{"formula": "AlGeSb", "sg": "P-3m1", "xc": "r2SCAN+rVV10", "incompressibility [GPa]": 57}
{"formula": "Rb3Se2H", "sg": "P21/c", "xc": "r2SCAN+rVV10", "incompressibility [GPa]": 12}